formula & symmetry & functional & remark & energy per atom referenced to the Cmce structure [meV atom⁻¹] \\
\hline
CSe2 & P63/mmc & TPSS & doubtful: it includes the strain energy of another functional's geometry & 894.3 \\